DFT results

Cu<sub>7</sub>Ni<sub>2</sub>H<sub>6</sub>Si<sub>12</sub>CO<sub>38</sub> (space group P-1) by r2SCAN+U+rVV10 (remark: the magnetic order is undecided) → largest atomic moment 1.72 μB, magnetisation 0.15 T, lead of parallel spins over the best other order 0.0 meV per magnetic atom
Mg2Fe2Se5 (space group C2) by r2SCAN+rVV10 → density 4.24 g/cm³, energy above competing phases 167 meV/atom, cohesive energy 3.69 eV/atom
WReO<sub>6</sub> (space group Fm-3m), treated as non-magnetic by r2SCAN+U → shear modulus 138 GPa, Young's modulus 351 GPa
Sr4S3 (space group R-3m) by r²SCAN → density 3.35 g/cm³, energy above competing phases 42 meV/atom, cohesive energy 4.36 eV/atom, states at Fermi level 0.24 per eV per atom
Y2IrSe5 (space group C2/m) by r2SCAN+rVV10 → formation energy -1.42 eV/atom
Cu<sub>2</sub>MnSnO<sub>4</sub> (space group C2/m) by r2SCAN+U → calculated band gap 0.75 eV
V<sub>11</sub>Mn<sub>8</sub>Al<sub>5</sub> (space group Cmmm) by r²SCAN → density 5.69 g/cm³, cohesive energy 4.24 eV/atom, states at Fermi level 0.31 per eV per atom
LiBaAcIrO6 (space group F-43m) by r²SCAN → formation energy -2.35 eV/atom